DFT results

With PBE+D3(BJ), we obtain for an ultrathin sheet of SnZnSe2 (tin zinc selenide) (two stacked monolayers, same orientation, selenium over hollow sites) a lattice constant a of 3.997 Å, a mean distance to the nearest neighbour of 2.563 Å, a height between the outermost atoms of 12.76 Å and a spacing of the two layers' centres of 7.874 Å. Calculations on a sheet of InSe (two layers, parallel, Se over a hollow) with PBE+D3(BJ) yield a lattice constant a of 4.026 Å, a mean distance to the nearest neighbour of 2.659 Å, a height between the outermost atoms of 13.70 Å and a spacing of the two layers' centres of 8.318 Å. Calculations on a sheet of GeSb2Te4 (two layers, parallel, Te over a deeper Te) with rev-vdW-DF2 yield a lattice constant a of 4.256 Å, a mean distance to the nearest neighbour of 2.986 Å, a height between the outermost atoms of 24.97 Å and a spacing of the two layers' centres of 13.90 Å. Calculations on LiAgF2 (lithium silver fluoride) [P63/mmc] with GGA-PBEsol yield a lattice constant a of 2.939 Å, a lattice constant c of 11.49 Å, a density of 5.902 g/cm³, a mean distance to the nearest neighbour of 2.130 Å and a mean distance from Ag to its 6 nearest neighbours of 2.457 Å.